Simulation summary

Formula & Symmetry & Case & Theory & Remark & Result \\
\hline
Co2PCl & P-4m2 & - & DFT-PBEsol & - & density of states within about 0.2 eV of the Fermi energy 1.136 states/eV per atom; mean magnitude of the group velocity on the Fermi surface 1.457 10⁵ m/s; spin polarisation of the electronic states near the Fermi level -75.24 %; maximum local spin moment 0.967 Bohr magnetons \\
Ag$_2$CuAl & Pmm2, no. 25 & cell parameters taken from Ag$_2$CuSn & DFT-PBEsol & - & density of states within about 0.2 eV of the Fermi energy 0.352 states/eV per atom \\
HfTaTi$_2$Si$_4$ & Pmm2, no. 25 & at 9 gigapascals & DFT-PBEsol & - & density of states within about 0.2 eV of the Fermi energy 0.546 states/eV per atom \\
CuIn & P4/mmm, no. 123 & relaxed from Cmmm & PBE+D3(BJ) & - & density of states within about 0.2 eV of the Fermi energy 0.366 states/eV per atom \\
Al4TeSeP2 & Fmm2 & - & DFT (LDA) & - & density of states within about 0.2 eV of the Fermi energy 0.308 states/eV per atom \\
palladium monoantimonide & F$\bar{4}$3m, no. 216 & - & DFT-PBEsol & - & density of states within about 0.2 eV of the Fermi energy 0.714 states/eV per atom; total-energy difference E − E_P63/mmc 471.9 meV per atom \\
Hf$_2$Au & I4/mmm, no. 139 & biaxial ε$_∥$ = +1.5%, (001) plane & revPBE & - & density of states within about 0.2 eV of the Fermi energy 0.394 states/eV per atom; mean magnitude of the group velocity on the Fermi surface 4.435 10⁵ m/s; E$_{strained}$ − E$_{unstrained}$ 4.501 meV per atom; average in-plane stress (tensile positive) 2.309 GPa \\
Cr3Si & Fm-3m & - & MS2 & doubtful & density of states within about 0.2 eV of the Fermi energy 0.406 states/eV per atom; mean magnitude of the group velocity on the Fermi surface 3.253 10⁵ m/s; spin polarisation of the electronic states near the Fermi level -94.49 %; maximum local spin moment 1.642 Bohr magnetons \\